SrSiN2 [P21/c]
functional: r²SCAN
highest phonon frequency: 1088 cm-1
mean phonon frequency: 442 cm-1
Debye temperature of the mean phonon frequency: 848 K
widest phonon gap: 68 cm-1
zero point energy: 82.2 meV/atom
isochoric specific heat at 298 K: 0.474 J/(g K)